Calculations on an InZnVF6(11-20) slab (space group No. 149) (10.7 Å thick) with r2SCAN yield a surface energy of 0.29 J/m².
With PET-OMat-S (machine-learned potential), we obtain for Ru4IrPtNi2Al8 (space group No. 42) a bulk modulus of 188 GPa.
With r²SCAN+SOC, we obtain for Cu substituting for Au (8-fold site) in Ba3Au8Sn3 (space group C2/m) (12.5% Cu) a density of states within about 0.4 eV of the Fermi level of 0.404 states/eV per atom.
Calculations on TiTa2NbMo4 (space group R-3m) with r2SCAN yield a density of states within about 0.2 eV of the Fermi level of 0.961 states/eV per atom.
Calculations on a neutral O vacancy (site 3 of 5) in V2O5 (space group No. 9) (28-atom supercell, V-rich conditions) with r²SCAN+rVV10 yield a formation energy of -0.38 eV.
Calculations on CoPt3 (space group No. 47) with MACE-MPA-0 (machine-learned potential) yield a formation energy of -0.05 eV per atom.
Calculations on a Hg dopant on an In site (16-fold site) in In6Al7 (space group No. 166) (1 out of 24) with SG4 (remark: doubtful) yield a density of states within about 0.4 eV of the Fermi level of 0.410 states/eV per atom.
Calculations on AlIn4GaP4As2 (space group No. 8) with HSE06 yield a density of 4.646 g/cm³, a mean distance to the nearest neighbour of 2.468 Å, a lattice constant a of 21.42 Å, a lattice constant b of 4.117 Å, a lattice constant c of 7.131 Å and a β of the conventional cell of 109.4 °.
Calculations on Pt7Ag2 (space group No. 162) with PET-MAD-S 1.6 (machine-learned potential) yield a formation energy of -0.01 eV per atom.
Calculations on a neutral Au vacancy in Ti2MoAu (space group P4/mmm) (32-atom cell) with PBEsol yield a density of states within about 0.4 eV of the Fermi level of 0.872 states/eV per atom.
Calculations on SrCuGe (space group No. 194) with r2SCAN yield a volume of 23.3 Å³ per atom.
Calculations on a (100) film of CaPdNiP2 (about 8 Å thick) with WC yield a density of states within about 0.2 eV of the Fermi level of 0.410 states/eV per atom.